Q: What does r2SCAN+rVV10 give for Ge3Nd2Rh [#25]?
A: The density is 7.78 g cm⁻³, the energy relative to the most stable decomposition products is 61 meV/atom and the N(EF) is 0.40 per eV per atom.

Task: estimate the r²SCAN result for chalcopyrite AgAlTe2.
Answer: density 5.27 g cm⁻³, energy relative to the most stable decomposition products -46 meV/atom and E_coh per atom 3.19 eV atom⁻¹